Computed values

a mean-field microkinetic model on optB88-vdW//rev-vdW-DF2 (worse than guessing on published processes) run on thermal ALD of MoSi2 by sequential MoF6, then Si2Cl6, then H2 exposures on Mo/Si-terminated tetragonal-phase MoSi2(110), doses: 10 Pa for 2 s then 100 Pa for 10 s then 100 Pa for 10 s, with 5 s purges (remark: this model missed its lab check; some by-products' volatility is assumed; saturation is unsure, as dense layers rebuild the surface; self-limited growth; the amount may depend on the film's assumed reach) finished: net Mo atom uptake per ALD cycle at 100 °C = 2.7 atoms/nm², net Si atom uptake per ALD cycle at 100 °C = 5.4 atoms/nm², net Mo atom uptake per ALD cycle at 200 °C = 1.6 atoms/nm², net Si atom uptake per ALD cycle at 200 °C = 3.3 atoms/nm², net Mo atom uptake per ALD cycle at 300 °C = 2.5 atoms/nm², net Si atom uptake per ALD cycle at 300 °C = 5.1 atoms/nm²
a mean-field microkinetic model on RPBE//rev-vdW-DF2 (worse than guessing on published processes) run on Mo2N deposited by thermal ALD (MoCl4 pulse, then N2H4 pulse) on Mo/N-terminated β-Mo2N(001), doses: 10 Pa for 2 s then 100 Pa for 10 s, with 5 s purges (remark: this model missed its lab check; the model lacks some of a nitride's states, so a lack of growth may be false; saturation is unsure, as dense layers rebuild the surface; no growth of Mo2N; that may be false, as this functional puts deposition too far uphill) finished: net Mo atom uptake per ALD cycle at 100 °C = 0.00 atoms/nm², net N atom uptake per ALD cycle at 100 °C = 0.00 atoms/nm², net Mo atom uptake per ALD cycle at 200 °C = 0.00 atoms/nm², net N atom uptake per ALD cycle at 200 °C = 0.00 atoms/nm², net Mo atom uptake per ALD cycle at 300 °C = 0.00 atoms/nm², net N atom uptake per ALD cycle at 300 °C = 0.00 atoms/nm²